Zr3InC2Sb (R3m) by r²SCAN => bulk modulus B 125 GPa
ScFe6Sn6 (#191) by r²SCAN => bulk modulus B 107 GPa
MnSnTe2 (R-3m) by r2SCAN+rVV10 => bulk modulus B 50 GPa
Ti4Be2C5 (#164) by r²SCAN => bulk modulus B 251 GPa